Simulation summary

Q: What does r2SCAN+rVV10 give for IrTe₂ (space group P3̄m1)?
A: The K0 is 64 GPa.
In experiments on IrTe2 (P-3m1), the bulk modulus is 126 GPa.

Q: What does r2SCAN+rVV10 give for Nb₂PdTe₆ (space group C2/m)?
A: The K0 is 33 GPa.

Task: estimate the r2SCAN result for Ba₇VW₈O₃₂ (space group P1).
Answer: K0 58 GPa

Task: estimate the r2SCAN result for LaAsTe (space group Pnma).
Answer: K0 61 GPa

Q: What does r2SCAN+rVV10 give for Sc5NS4 (space group Immm)?
A: The K0 is 120 GPa.

Q: What does r2SCAN+rVV10 give for FeNbO₄ (space group C2/m)?
A: The K0 is 181 GPa.

Task: estimate the r2SCAN+rVV10 result for Mg₂Ga₂Se₃S₂ (space group P3̄m1).
Answer: K0 42 GPa

Task: estimate the r2SCAN+rVV10 result for Cd5TeSe4 (space group R3m).
Answer: K0 51 GPa

Task: estimate the r2SCAN+rVV10 result for β-ThSiO₄.
Answer: K0 169 GPa

Task: estimate the r2SCAN result for FeCo₁₄Ga (space group Cmmm).
Answer: K0 199 GPa

Q: What does r2SCAN give for ZrIrSi (space group Pnma)?
A: The K0 is 216 GPa.

Q: What does r2SCAN give for Ti₂PtAl₃ (space group Cmmm)?
A: The K0 is 144 GPa.